Calculations on VRuAg2(101) surface in P4/nmm (8.6 Å film) with PBEsol yield a vacuum work function of 4.44 eV.
Calculations on a (100)-cut slab of LaZnAs2 (about 8 Å thick (on the ordered crystal's own axes), with Cd for the outermost Zn) with r2SCAN yield a vacuum work function of 4.05 eV.
Calculations on Zr5Zn4Ga(110) surface in P4/mmm (8.7 Å film) with SG4 yield a vacuum work function of 3.76 eV.
With HSE06, we obtain for MoVC2(10-10) surface in P-3m1 (5.0 Å film) a vacuum work function of 4.43 eV.